* CaZnUO5 [P21/c]: r2SCAN meta-GGA formation energy -2.88 eV atom⁻¹
* AlTiS3 [C2/m]: r²SCAN+U+rVV10 maximum local magnetic moment 0.82 Bohr magnetons, magnetisation μ_0M 0.00 T, lowest energy among non-FM spin configurations, referenced to FM -24 meV per magnetic atom